ZnAg₂SiO₄(100) (I-4), 7.4 Å thick layer by r²SCAN => electron affinity 5.4 eV
SrGeF, film, in (11-20) orientation,, around 8 Å in thickness, indices relative to the ordered structure's axes, outermost Ge exchanged for Sn by rMS-RPBEl => electron affinity 3.0 eV
In2STe2 (Imm2), (100) surface, 4.4 Å film by EV93 => electron affinity 3.3 eV
LaRb₂CsF₆(010) (C2/m), 10.5 Å thick layer by PBEsol => electron affinity 1.9 eV
PdCs₂TeO₆(11-20) (P-3m1), 9.6 Å thick layer by HSE06 => electron affinity 3.8 eV
Cd₃S₂Se(10-10) (P6₃mc), 10.9 Å thick layer by LDA => electron affinity 4.8 eV
MgSi₂O₅(001) (Cmcm), 9.6 Å thick layer by HSE06 => electron affinity 3.3 eV
CoI₂O₆(001) (P2₁), 9.3 Å thick layer by r2SCAN+rVV10 => electron affinity 3.5 eV